Simulation summary

When Cs2SnBr4I2 (#139) is calculated with GGA-PBEsol, the elastic constant C33 is 14.50 GPa, the elastic constant C44 is 7.66 GPa, the Poisson's ratio (Voigt–Reuss–Hill average) is 0.281, the longitudinal sound velocity vl (polycrystalline) is 1.992 km/s, the transverse elastic wave velocity in the polycrystal is 1.100 km/s and the Debye characteristic temperature from elastic data is 108.6 K. When IrCu15 (#187) is calculated with r²SCAN, the elastic constant C33 is 291.0 GPa, the elastic constant C44 is 48.25 GPa, the Poisson's ratio (Voigt–Reuss–Hill average) is 0.361, the longitudinal sound velocity vl (polycrystalline) is 4.882 km/s, the transverse elastic wave velocity in the polycrystal is 2.277 km/s and the Debye characteristic temperature from elastic data is 336.2 K. When CoGe4 (#152) (in the RuGe4 lattice) is calculated with GGA-PBEsol, the elastic constant C33 is 159.3 GPa, the elastic constant C44 is 48.05 GPa, the Poisson's ratio (Voigt–Reuss–Hill average) is 0.220, the longitudinal sound velocity vl (polycrystalline) is 4.500 km/s, the transverse elastic wave velocity in the polycrystal is 2.698 km/s and the Debye characteristic temperature from elastic data is 344.9 K. We ran GGA-PBEsol on LiCaBN2 (I-4m2) and found that its elastic constant C33 is 95.17 GPa, its elastic constant C44 is 5.34 GPa, its Poisson's ratio (Voigt–Reuss–Hill average) is 0.412, its longitudinal sound velocity vl (polycrystalline) is 6.696 km/s, its transverse elastic wave velocity in the polycrystal is 2.586 km/s and its Debye characteristic temperature from elastic data is 347.1 K. When Sc4CoPd2Zn (#166) is calculated with r²SCAN, the elastic constant C33 is 166.0 GPa, the elastic constant C44 is 45.55 GPa, the Poisson's ratio (Voigt–Reuss–Hill average) is 0.326, the longitudinal sound velocity vl (polycrystalline) is 5.210 km/s, the transverse elastic wave velocity in the polycrystal is 2.648 km/s and the Debye characteristic temperature from elastic data is 341.5 K. When BaAgAl3 (#107) is calculated with HSE, the elastic constant C33 is 84.09 GPa, the elastic constant C44 is 41.54 GPa, the Poisson's ratio (Voigt–Reuss–Hill average) is 0.244, the longitudinal sound velocity vl (polycrystalline) is 4.677 km/s, the transverse elastic wave velocity in the polycrystal is 2.723 km/s and the Debye characteristic temperature from elastic data is 313.9 K. We ran GGA-PBEsol on BaSrS2O8 (P-3m1) and found that its elastic constant C33 is 79.00 GPa, its elastic constant C44 is 29.16 GPa, its Poisson's ratio (Voigt–Reuss–Hill average) is 0.325, its longitudinal sound velocity vl (polycrystalline) is 4.829 km/s, its transverse elastic wave velocity in the polycrystal is 2.458 km/s and its Debye characteristic temperature from elastic data is 320.9 K. When TaAu6Sb (#123) is calculated with GGA-PBEsol, the elastic constant C33 is 159.2 GPa, the elastic constant C44 is 7.59 GPa, the Poisson's ratio (Voigt–Reuss–Hill average) is 0.461, the longitudinal sound velocity vl (polycrystalline) is 3.089 km/s, the transverse elastic wave velocity in the polycrystal is 0.834 km/s and the Debye characteristic temperature from elastic data is 107.8 K. When LaAu4Al3 (#123) is calculated with GGA-PBEsol, the elastic constant C33 is 173.9 GPa, the elastic constant C44 is 25.37 GPa, the Poisson's ratio (Voigt–Reuss–Hill average) is 0.376, the longitudinal sound velocity vl (polycrystalline) is 3.673 km/s, the transverse elastic wave velocity in the polycrystal is 1.640 km/s and the Debye characteristic temperature from elastic data is 204.3 K. We ran LDA on CaCoNiSi2 (#119) and found that its elastic constant C33 is 200.7 GPa, its elastic constant C44 is 89.75 GPa, its Poisson's ratio (Voigt–Reuss–Hill average) is 0.279, its longitudinal sound velocity vl (polycrystalline) is 6.554 km/s, its transverse elastic wave velocity in the polycrystal is 3.630 km/s and its Debye characteristic temperature from elastic data is 497.1 K. We ran GGA-PBEsol on La4AsS7 (#115) and found that its elastic constant C33 is 146.1 GPa, its elastic constant C44 is 42.57 GPa, its Poisson's ratio (Voigt–Reuss–Hill average) is 0.279, its longitudinal sound velocity vl (polycrystalline) is 5.212 km/s, its transverse elastic wave velocity in the polycrystal is 2.884 km/s and its Debye characteristic temperature from elastic data is 341.4 K. When Ta3B2 (#127) is calculated with GGA-PBEsol, the elastic constant C33 is 493.6 GPa, the elastic constant C44 is 215.9 GPa, the Poisson's ratio (Voigt–Reuss–Hill average) is 0.210, the longitudinal sound velocity vl (polycrystalline) is 5.982 km/s, the transverse elastic wave velocity in the polycrystal is 3.626 km/s and the Debye characteristic temperature from elastic data is 515.6 K. When AlB2-type BaGa2 is calculated with SOGGA11, the elastic constant C33 is 60.66 GPa, the elastic constant C44 is 20.09 GPa, the Poisson's ratio (Voigt–Reuss–Hill average) is 0.177, the longitudinal sound velocity vl (polycrystalline) is 3.623 km/s, the transverse elastic wave velocity in the polycrystal is 2.270 km/s and the Debye characteristic temperature from elastic data is 236.7 K. We ran GGA-PBEsol on GaAl4N2As3 (#119) and found that its elastic constant C33 is 135.4 GPa, its elastic constant C44 is 57.18 GPa, its Poisson's ratio (Voigt–Reuss–Hill average) is 0.287, its Vickers hardness predicted by an empirical model is 7.701 GPa, its longitudinal sound velocity vl (polycrystalline) is 6.405 km/s and its transverse elastic wave velocity in the polycrystal is 3.500 km/s. When Hf3Ru4Al (#166) is calculated with r²SCAN, the elastic constant C33 is 335.0 GPa, the elastic constant C44 is 113.7 GPa, the Poisson's ratio (Voigt–Reuss–Hill average) is 0.292, the longitudinal sound velocity vl (polycrystalline) is 5.273 km/s, the transverse elastic wave velocity in the polycrystal is 2.860 km/s and the Debye characteristic temperature from elastic data is 377.1 K. When TaW2 (#194) is calculated with HSE, the elastic constant C33 is 431.8 GPa, the elastic constant C44 is 80.09 GPa, the Poisson's ratio (Voigt–Reuss–Hill average) is 0.337, the longitudinal sound velocity vl (polycrystalline) is 4.828 km/s, the transverse elastic wave velocity in the polycrystal is 2.392 km/s and the Debye characteristic temperature from elastic data is 309.3 K.